Calculated properties

We ran HSE06 on trigonal SnTiS<sub>3</sub>Se [P3m1, trigonal] and found that its calculated widest band gap in the vicinity of the Fermi level is 0.698 eV and its calculated occupied-unoccupied gap is 0.698 eV.